Calculated properties

* aqueous conversion of [Mn(NH3)5(H2O)]³⁺ (octahedral, quintet) to [Mn(NH3)5(H2O)]³⁺ (octahedral, triplet): PBE0-D3(BJ)/SMD//B3LYP-D4 with no outer waters (remark: not checked against measurements) change in standard Gibbs free energy at 25 °C 60.7 kJ mol⁻¹
* ZrCl4 adsorbed on α-cristobalite SiO2(101) with 4.9 OCH3 per nm², coverage 0.61 per nm², intact: r2SCAN+rVV10 (remark: distant slab atoms move, so it may depend on the cell's size) E_def(surface) 0.57 eV, molecular deformation energy on adsorption 0.90 eV, ΔE_int of the deformed adsorbate and slab -2.53 eV, dispersion component of the adsorption energy from the nonlocal correlation functional -0.59 eV, zero-point energy change upon adsorption (ΔZPE) 0.02 eV, ω_max of the adsorbate (harmonic) 387 cm⁻¹
* rutile GeO2 in P4_2/mnm, No. 136, interstitial boron atom, defect charge +3, conc. 1E20 cm-3, temp. 300 K, relaxation-time approx., w/o free-carrier scattering: HSE06 (partly with r2SCAN force constants) + T-matrix and Boltzmann transport (remark: the same calculation in r2SCAN missed its lab check on dopants that give free carriers; the defect's scattering is probably a little low) phonon frequency at 50% cumulative lattice thermal conductivity 3.3 THz, MFP below which phonons contribute 50% of the lattice thermal conductivity 74 nm
* a-In–Ga–Zn–O with cation ratio In:Ga:Zn = 3:2:1, In atom (bonded to 5 O; 2.67 Å from the defect) at an O vacancy (charge +2; the missing O was bonded to 4 In; nearest metals In at 2.4 Å, In at 2.4 Å, In at 2.6 Å, In at 2.7 Å and Ga at 3.3 Å): r²SCAN (remark: not checked against measurements; a learned potential made the glass; includes a lasting rearrangement of the glass; without the cell's charged background, about 0.2 eV higher per unit of positive charge; with the core hole its sign may differ) initial-state In 1s core-level binding energy shift relative to the In average in the defect-free film -0.04 eV, In 1s binding energy shift in the initial-state approximation, relative to the same atom without the defect 0.01 eV
* Ta2N in P-31m, No. 162, dissolved Cr, chemical potentials bounded by the elemental phases or spontaneous vacancy formation, competing compounds not considered: optB86b-vdW on r2SCAN geometries (remark: not checked against measurements) activation energy for interstitial diffusion at equilibrium under Ta-rich conditions, referenced to the most stable site 5.41 eV, activation energy for interstitial diffusion at equilibrium under N-rich conditions, referenced to the most stable site 6.96 eV
* α-Al2O3(0001) (hydroxylated, bridging OH: 15.3 nm⁻²), band of the antisymmetric C-H stretch of CH2 bonded to two C (mixed with the symmetric C-H stretch of CH3 bonded to C; one mode per cell) at the reacting site after the step O-H* + Ru(EtCp)2 → O-Ru(EtCp)* + EtCpH, cell area 1.4 nm²: rev-vdW-DF2 (remark: the product may have lower forms) avg. bond length (stretching bonds) 1.108 Å
* thermal ALD of NiSi on Ni/Si-terminated NiSi(111) from Ni(dmap)2, then SiH2Cl2, doses: 10 Pa for 2 s then 100 Pa for 10 s, with 5 s purges, dmap: 1-dimethylamino-2-propoxide: a mean-field microkinetic model on RPBE//rev-vdW-DF2 (worse than guessing on published processes) (remark: this model missed its lab check; the precursor already loosens a ligand as it lands; the model has no sink for the precursor's carbon, so any that stays limits growth; some by-products' volatility is assumed; saturation is unsure, as dense layers rebuild the surface; no growth of NiSi, with solid SiO2 favoured; that may be false, as this functional puts deposition too far uphill; not yet steady) net Ni loading per cycle at T = 200 °C 0.00 atoms/nm², net Si loading per cycle at T = 200 °C 0.00 atoms/nm²
* crystalline AlAs (F-43m) containing 6.25 S_As impurities per hundred As sites (1.4×10²¹ cm⁻³), periodic charge-neutral doping, pristine r2SCAN lattice constants, SOC not included: HSE06 on r2SCAN geometries (remark: not checked against measurements) rigid-band Fermi level above the CBM of the pristine host at the same electron density 0.499 eV, density of states at E_F with the host bands unperturbed and E_F shifted to give the same electron concentration 5e+21 per eV per cm³
* V2AlC in P63/mmc, interstitial Re: RPBE on r2SCAN geometries (remark: not checked against measurements) heat of solution of Re from bulk rhenium 3.92 eV
* transfer of one chlorine atom from Si2Cl6* to the surface, leaving SiCl2SiCl3*, on CoSi(100) (Co/Si-terminated, 3.4 preadsorbed CO/nm²), surface cell area 1.17 nm²: harmonic transition-state theory on RPBE//rev-vdW-DF2 (remark: may be too fast, as any rise to the separated fragments isn't counted; the reactant is unbound in this method, so this means little) log10 k_fwd (s⁻¹) at 200 °C 11.8, log10 k_fwd (s⁻¹) at 300 °C 11.9, log10 k_fwd (s⁻¹) at 400 °C 12.0
* Si-rich hydrogenated amorphous silicon nitride (a-SiN:H, 13 at.% H, Si52N56H16 supercell), reaction Si-H + HCl → Si-Cl + H2 of one molecule with one Si-H bond, attacked Si[1H, 2N, 1Si] on a typical 1.48 Å bond, leaving H[1Si]: PBE0-D3(BJ) on r2SCAN+rVV10 geometries (remark: the same calculation in r2SCAN+rVV10 missed its lab check on reaction energies; the glass is a bond-switching model) energy change on reaction (starting from the free gas and the empty glass, by-product lost to the gas phase, negative if energetically favoured) -0.36 eV
* a-In–Ga–Zn–O with cation ratio In:Ga:Zn = 4:1:1, In atom (bonded to 6 O; 3.84 Å from the defect) at an O vacancy (charge +2; the missing O was bonded to 2 In and 1 Ga; nearest metals In at 2.3 Å, Ga at 2.6 Å, In at 2.8 Å, Zn at 3.0 Å and In at 3.8 Å): r²SCAN (remark: not checked against measurements; a learned potential made the glass; without the cell's charged background, about 0.2 eV higher per unit of positive charge; with the core hole its sign may differ) initial-state In 1s core-level binding energy shift relative to the In average in the defect-free film -0.27 eV, In 1s binding energy shift in the initial-state approximation, relative to the same atom without the defect 0.08 eV
* H3PO4 + Ge(OH)(OGeH3)3 → P(O)(OH)2(OGe(OH)(OGeH3)2) + GeH3(OH) in water, pure water as a continuum only, non-dissociated solutes at 1 mol/L: PBE0-D3(BJ)/SMD//B3LYP-D4 (remark: checked against only a few measurements) ΔG_rxn at 25 °C -7.7 kJ mol⁻¹
* amorphous In-Ga oxide (In:Ga = 1:1), O atom (bonded to 3 In; 2.38 Å from the defect) at interstitial H (charge +1; as a hydroxyl; nearest metals In at 2.5 Å, Ga at 2.7 Å, In at 2.7 Å, In at 2.8 Å and Ga at 2.9 Å): LAK on r2SCAN geometries (remark: such values missed their lab check; a learned potential made the glass) oxygen-17 quadrupolar coupling C_Q 3.81 MHz
* the aqueous conversion of [Sb(C6H4O7)(H2O)2]⁻ (roughly square pyramidal, singlet, ligand bound by 1 alcohol O and 2 carboxyl O) to [Sb(C6H5O7)(OH)]⁻ (seesaw, singlet, ligand bound by 1 alcohol O and 2 carboxyl O, protonated at carboxyl O), balanced by liquid water; ligand, in any protonation state: citrate: LC-ωPBE-D3(BJ)/SMD//B3LYP-D4 with no outer waters (remark: not checked against measurements) change in standard Gibbs free energy at 25 °C -11.2 kJ mol⁻¹
* symmetric Σ5 [001] tilt grain boundary on the (210) plane of CsCl-type RuAl containing Co in place of Al, GB solute coverage = 0.84 atoms nm⁻²: r2SCAN + Landauer transport (remark: this method missed its lab check on pure metals' clean boundaries; what a magnetic solute adds depends strongly on the functional; the functionals differ on the solute's moment; may not be converged) spin-up specific resistance 3.76 fΩ m², specific resistance for spin-down electrons 3.67 fΩ m²